{"formula": "cubic RuCu2Al", "sg": "No. 216", "xc": "vdW-DF-C09", "remark": "without LO-TO splitting", "highest zone-center phonon frequency [cm⁻¹]": 335}